We ran DFT (PBE) on monoclinic HfSnGe2O8 (P2/m) and found that its ΔEf is -1.9 eV atom⁻¹.